Computed values

ωB97X-D3(BJ) gives the TS of the protolysis Ir(OH)3F3(g) + H2O(g) → Ir(OH)4F2(g) + HF(g) (quartet (S = 3/2) route) a H···F separation in the nascent bond of 0.99 angstrom and a Mayer bond order (MBO) of the H–F bond being formed of 0.76.
HSE06 on r²SCAN geometries gives an O atom (bonded to 2 In and 2 Ga; 3.82 Å from the defect) at interstitial H (charge +1; as a hydroxyl; nearest metals In at 2.5 Å, In at 2.7 Å, Ga at 2.7 Å, In at 2.7 Å and In at 2.9 Å) in amorphous In-Ga mixed oxide with a molar In-to-Ga ratio of 2:1 (remark: such values missed their lab check; a learned potential made the glass) a nuclear quadrupole coupling constant C_Q of ¹⁷O of -2.07 MHz.
HISS predicts that In on Si's site next to interstitial O in diamond cubic Si [Fd-3m] (net spin 1 μB at charge 0 and 0 μB at charge -1) (remark: the pair isn't bound at some charges; such values missed their lab check) has a vertical emission energy for recombination of a conduction band electron with the defect in charge state 0 of 0.52 eV, a vertical defect-to-conduction-band transition energy, initial charge -1 of 1.27 eV, an Eem for hole capture at q = -1 (vertical, if radiative) of 0.15 eV and a vertical photoionization energy for hole emission from charge state 0 of 0.90 eV.
rev-vdW-DF2 gives an ordered monolayer of the phosphonic acid C6H7O3P (R-PO(OH)2 → RPO3H* + ½ H2, R = phenyl) on clean β-Mo2N(001) (coverage 3.69 molecules nm⁻², 2 per surface cell) (remark: this kind of calculation missed its lab check; r2SCAN+rVV10's magnetism here may be an artefact; such tilts were far too large; protons moved, so the layer isn't quite the equation's product) an average chain tilt angle with respect to the surface normal of 3 °.